Computed values

| Formula | Space group | Functional | Result |
|---|---|---|---|
| (0 0 1) rutile TaO2 surface | - | r2SCAN | vacuum work function 3.34 eV |
| Na6U2Mo4O21 | P-1, no. 2 | r2SCAN | magnetic moment 0.00 μ_B/atom |
| ZrNi4P2 | P4_2/mnm, no. 136 | r2SCAN | shear modulus G 90 GPa; elastic modulus (E) 237 GPa |
| Sr3Ni2In3 | C2/m, no. 12 | r2SCAN | cell volume per atom 27.1 Å³ per atom |